DFT results

Calculations on interstitial O at the asymmetric 52.2° grain boundary (3 -4 0)/(2 -11 10) (Σ75) in fcc Rh (site ranked 3 of 164 from the most stable by a learned potential, 0.92 solute atoms per nm²) with r2SCAN yield a shortest O-Rh distance of 2.00 Å, a Bader charge of the O solute of -0.87 e and a Voronoi volume of the O solute of 11.1 Å³.